* adatom of H on free-standing monolayer MoS2 (2H) under 2% biaxial compression: HSE06 (remark: not checked against measurements) binding energy of the free neutral atom to the sheet (positive if bound) 0.59 eV
* amorphous WO₃, OH coverage 4.1 nm⁻² (native WOx model), H2 adsorbed on a full inhibitor layer of (dimethylamino)trimethylsilane (bound by SiMe3(NMe2) + H* → SiC3H9* + C2H7N; 2.7 per nm²), 1.46 nm² supercell, gas pressure 10 Pa: transition-state theory on r2SCAN+rVV10 (remark: this method missed its lab check on layers' densities and losses; one patch of a glass that a learned potential made) log10 of the equilibrium fractional coverage by the intact molecule at 250 °C, ignoring reactions -7.9
* substitutional hydrogen on an oxygen site, H_O, in amorphous indium gallium zinc oxide (In:Ga:Zn = 3:1:1): r²SCAN (remark: a learned potential made the glass; not checked against measurements; in r2SCAN it would probably ionise first at some sites) standard deviation over sites of the lowest single-hop barrier, charge +1, from H on metal to a hydroxyl 0.36 eV, spread (1σ) over sites in the smallest single-hop diffusion barrier of H among the cations, charge state +1 0.63 eV
* zinc-blende InP (space group F-43m), O on P's site next to P on In's site, in its lowest form at each charge: r²SCAN lowest principal value of the force dipole tensor at defect charge q = +1, Fermi level at the top of the valence band (positive when it dilates the crystal) -17.6 eV, median eigenvalue of Pij for q = +1 and EF = Ev (positive = lattice expansion) -17.6 eV, highest principal component of the elastic dipole tensor, P_max (charge state +1, Fermi level at the valence band maximum, positive for expansion of the host) 1.9 eV
* otherwise H-covered GaN(0001), reaction CH3* + H* → CH4(g) (recombinative desorption) at two neighbouring top atoms (In-CH3 and Ga-H), H on three top atoms in four, 1.05 nm² cell: rev-vdW-DF2//r2SCAN+rVV10 (remark: r2SCAN+rVV10 missed its lab check on barriers) ΔE‡ 2.39 eV, Eb,rev referenced to the adsorbed products 1.68 eV
* silicon (Si) (space group Fd3̄m, no. 227), interstitial oxygen atom at a 30° Shockley partial dislocation, Burgers vector 1/6⟨112⟩, line along ⟨110⟩, glide plane (111), core structure: glide set, with its core atoms paired along the line, one defect per 15.4 Å of line: r²SCAN nearest-neighbor distance of O at the dislocation core, charge state 0 1.64 Å, Löwdin charge on O at the dislocation core in charge state 0 -0.80 e, lowest-energy site to core center distance (q = 0) 2.7 Å, excess Voronoi volume, in the undecorated dislocation core, of the lowest-energy site for defect charge 0 4.7 %
* neutral Ar atom interacting with a neutral Zn atom in vacuum, lowest electronic state obtained, classical binary collision, repulsive part of the potential only, energy in the centre-of-mass frame: scalar-relativistic r2SCAN (remark: not checked against measurements) momentum-transfer cross section at 100 eV 3.37 Å², momentum-transfer cross section at 300 eV 1.93 Å², momentum-transfer cross section at 1000 eV 1.01 Å², momentum-transfer cross section at 3000 eV 0.488 Å²
* rutile TiO₂ with 5 Ti replaced by Ge in a supercell of 8 formula units, single SQS, relaxed to zero stress: HSE06 on r2SCAN+rVV10 geometries (remark: not checked against measurements) energy above the phase-separated mixture of 0.375 rutile TiO₂ and 0.625 rutile GeO₂ 74.2 meV per formula unit
* methylated amorphous SiO2 (a model of SiOCH), with 2.8 Si-CH3 and 1.4 OH per nm², reaction Ru(tmm)(CO)3 → Ru(tmm)(CO)2* + CO (Ru(tmm)(CO)3 = tricarbonyl(trimethylenemethane)ruthenium) at a full inhibitor layer of benzoic acid (bound by PhCOOH + OH* → C7H5O2* + H2O; 0.7 per nm²), 1.45 nm² cell, gas at 10 Pa: transition-state theory on HSE06-D3(BJ)//r2SCAN+rVV10 (remark: not checked against measurements; one patch of a glass that a learned potential made; the slab may have a lower form; with estimated vibrations) base-10 logarithm of the per-site net rate in s⁻¹ at 150 °C, assuming no competing reactions -14.0, base-10 logarithm of the per-site net rate in s⁻¹ at 250 °C, assuming no competing reactions -11.4, base-10 logarithm of the per-site net rate in s⁻¹ at 350 °C, assuming no competing reactions -9.7
* W(110) (clean surface), reaction Hf(OiPr)4 → C12H27HfO4* + H* (by C-H scission; Hf(OiPr)4 = tetraisopropoxohafnium) at a full inhibitor layer of acetylacetone (enol) (bound by Hacac → C5H7O2* + ½ H2; 2.7 per nm²), slab cell with a surface area of 1.48 nm²: r2SCAN+rVV10 Bader charge on the reacting W atom in the transition state 0.38 e, Bader charge on the reacting C atom in the transition state -0.26 e, Bader charge on the reacting H atom in the transition state -0.22 e
* F on O's site in amorphous Ga-Zn oxide (Ga:Zn = 1:5), at an O site originally bonded to Ga at 1.80 Å, Zn at 1.89 Å, Zn at 1.98 Å, Fermi level at the conduction band minimum, against ½F2 and ½O2: HSE06 (remark: a learned potential made the glass; not checked against measurements; one site in one model) defect formation energy, q = +1 -0.57 eV
* gas-phase dissociative electron attachment e⁻ + GeH2(NMe2) → GeH2⁻ + NMe2: PBE0-D3(BJ)//ωB97X-D3(BJ) (remark: not checked against measurements) thermochemical reaction threshold ΔE(0 K) 0.97 eV
* the gas-phase reaction Fe(C2Me2)(CO)4 → Fe(C2Me2)(CO)3 + CO, C2Me2: 2-butyne: r2SCAN-D4//PBE0-D3(BJ) (remark: this method missed its lab check) enthalpy of bond dissociation at 298 K 82.7 kJ/mol
* wurtzite GaN (space group P63mc), In on Ga's site next to interstitial H, charge +1, Cs symmetry, local vibrational mode: the 4th highest of 6, mostly of atoms other than the defect's H, in a phonon gap: r²SCAN normalized kinetic energy distribution (KED) weight in the mode for a neighboring N atom 1.03 Å away from the defect's H 0.76
* amorphous In-Ga-Zn-O (In:Ga:Zn = 2:3:1), Ga atom (neighbours O at 1.84, 1.86, 1.89 and 1.95 Å; nearest metal Zn at 2.83 Å), quenched structure 2, no defects: r²SCAN (remark: not checked against measurements; a learned potential made the glass) Ga 1s binding energy shift in the initial-state approximation, relative to the Ga mean in the pristine film 0.46 eV
* one Pt atom on free-standing pristine monolayer 1H-MoS2, at 4% biaxial tension, where it lands: r2SCAN+rVV10 (remark: this method missed its lab check) d⊥ from the sheet mid-plane 2.64 Å
* the reaction Ti(CH3)Cl3* → TiCl3* + CH3* on Al-terminated γ-TiAl(110): r2SCAN+rVV10//rev-vdW-DF2 (remark: this method puts whole depositions too far uphill; the energy of spin polarization is rev-vdW-DF2's; the slab's lower magnetic state isn't used) ΔEr (each adsorbed species calculated separately) 0.56 eV
* electron-impact ion-pair formation from gas-phase CHI₃ giving CI₃⁺ and H⁻: CCSD(T)//ωB97X-D3(BJ) (remark: not checked against measurements) thermochemical reaction threshold ΔE(0 K) 10.59 eV
* pristine (001) facet of C54-type TiSi₂, intact adsorbed acetone, areal coverage of 0.64 per square nanometer: r2SCAN on r2SCAN+rVV10 geometries (remark: the thin slab distorts; the surface is metastable, as it has a lower form) work function Φ of the adsorbate/substrate system 3.56 eV
* NiCl on Ni-terminated δ-Ni₂Si(100), axes b < a < c: r2SCAN+rVV10//rev-vdW-DF2 (remark: the same calculation in rev-vdW-DF2 missed its lab check) formation energy E_f with respect to solid nickel and gaseous HCl and H₂ -1.45 eV
* monoclinic HfO2 (space group P21/c), vacancy of O next to a vacancy of O, charge +1, spin 1/2, on the O site with 4 Hf at a mean 2.20 Å and the O site with 3 Hf at a mean 2.08 Å, about C1 symmetry, nucleus: Hf with 5 O at 2.02 to 2.16 Å, 4.06 Å from the atom with the most spin: HSE06 (remark: hardly checked against measurements for such a metal; the orbital term is left out, and may be large; the isotropic part lacks core polarization) isotropic hyperfine coupling constant of ¹⁷⁷Hf 43.4 MHz, dipolar ¹⁷⁷Hf hyperfine coupling constant T (A∥ = a_iso + 2T) 6.99 MHz
* interstitial H near the interface of SiO2 on Si0.75Ge0.25(110) strained to Si, 5.2 Å into the amorphous SiO2 from interface 2, bonded to 1 O at charge +1, bonded to 1 Si at charge -1: HSE06 (remark: one site in one model; one charge is only metastable; this method missed its lab check) thermodynamic charge transition level ε(+1/0) referenced to the Si₀.₇₅Ge₀.₂₅ valence band maximum 1.50 eV, distance below the Si₀.₇₅Ge₀.₂₅ CBM of the Fermi level at which charge states +1 and 0 have equal formation energy -0.61 eV, +1/0 trap level above the valence band edge of amorphous SiO₂ 5.36 eV, separation between the amorphous SiO₂ conduction-band edge and the +1/0 trap level, EC − Et 2.11 eV, thermodynamic charge transition level ε(+1/-1) referenced to the Si₀.₇₅Ge₀.₂₅ valence band maximum 0.94 eV, distance below the Si₀.₇₅Ge₀.₂₅ CBM of the Fermi level at which charge states +1 and -1 have equal formation energy -0.05 eV
* complex formation equilibrium C₄H₆O₆ + [TiO(H₂O)₅]²⁺ ⇌ [TiO(C₄H₆O₆)(H₂O)₄]²⁺ + H₂O in aqueous medium, ligand, in any protonation state: L-tartrate: ωB97M-V/SMD//B3LYP-D4 with 12 explicit outer waters (remark: not checked against measurements, and ωB97M-V/SMD's mean absolute error on binding constants is 1.8 log units) log K at 25 °C 0.7, standard molar Gibbs energy of reaction at 25 °C -4.3 kJ/mol
* glassy InGaZnO₄, O atom (bonded to 2 In and 2 Zn at 1.93 to 2.25 Å), quenched structure 7, no defects: r²SCAN (remark: such values missed their lab check; a learned potential made the glass) NQCC C_Q for ¹⁷O 1.84 MHz, η (EFG) 0.42
* an isolated pair of neutral Be and Os atoms, lowest electronic state found, head-on collision, by centre-of-mass energy: scalar-relativistic LDA (remark: not checked against measurements; lacks spin-orbit coupling, which matters here) minimum interatomic separation R_min in a collision at 1 eV 1.439 Å, minimum interatomic separation R_min in a collision at 3 eV 1.372 Å, minimum interatomic separation R_min in a collision at 10 eV 1.222 Å, minimum interatomic separation R_min in a collision at 30 eV 1.016 Å, minimum interatomic separation R_min in a collision at 100 eV 0.782 Å
* fluorinated β-Ga₂O₃(010) with 11.6×10¹⁴ F/cm², reaction Ga(py)* + pyridine(g) → Ga(py)2* (py = pyridine) at a top Ga atom (originally bonded to 3 F and 2 O), A = 1.37 nm² per surface cell: HSE06-D3(BJ)//r2SCAN+rVV10 (remark: not checked against measurements; a state may be metastable; crowded by its periodic images; the surface is metastable, as it has a lower form) reaction energy of ligand uptake -0.17 eV
* polar orthorhombic (Pca21) Hf0.5Zr0.5O2 with Be on 3.12% of the cation sites and compensating vacancies on 1.56% of the O sites, (111) film at 0% biaxial strain, one quasi-random Zr16Hf15BeO63 cell: LDA (remark: not checked against measurements) mean static dielectric constant at fixed strain 22.6, static dielectric constant perpendicular to the film plane at constant strain 23.1, orientationally averaged ε∞ 5.23, static dielectric tensor component ε11 at fixed strain, with 1 along the long axis a 19.6, κ along b (static, fixed strain) 24.5, εc at fixed strain (static, polar axis) 23.6
* elementary step CH₃CH₂CH₂C* + * → CH₃CH₂CHC* + H* on Ru(101̄1): rev-vdW-DF2 (remark: not checked against measurements) ΔEr (each adsorbed species calculated separately) -0.06 eV
* bare Co(0001) slab, C atom (bonded to 3 H and Si; one of 3 alike) of intact adsorbed SiMe3Cl, areal coverage of 1.19 per square nanometer: r2SCAN on r2SCAN+rVV10 geometries (remark: at best metastable, as a reacted form is lower) Bader atomic charge q(C) in the electronic ground state -0.79 e, initial-state C 1s CLS range over like atoms (max − min) 0.15 eV
* O vacancy near the amorphous Al₂O₃/amorphous InGaZnO₄ interface, 6.4 Å into the amorphous InGaZnO4 from interface 1, total charge 0, reaction: the O vacancy + H2 → 2 H on its cations: r2SCAN+rVV10 + transition-state theory with a kT/h prefactor (remark: one path at one site in one model; an end point may not be fully relaxed; more than one step, with one saddle converged; not checked against measurements) log10 kf (kf in s⁻¹, ZPE-corrected) at 125 °C -4.9, log10 kf (kf in s⁻¹, ZPE-corrected) at 400 °C 2.6
* gas-phase dissociative ionization e⁻ + RhCp(CO)(PF3) → RhCp(CO) + PF3⁺ + 2 e⁻: ωB97M-V//ωB97X-D3(BJ) (remark: not checked against measurements; a ground state's spin is unsure) thermochemical reaction threshold ΔE(0 K) 13.67 eV
* the gas-phase dissociative ionization e⁻ + AlH2(SH) → AlH2⁺ + SH + 2 e⁻: r2SCAN-D4//ωB97X-D3(BJ) (remark: not checked against measurements) thermochemical reaction threshold ΔE(0 K) 11.28 eV